Simulation summary

HSE06 run on Hf3NbCN3 in Pmmm finished: elastic Debye temperature = 558.9 K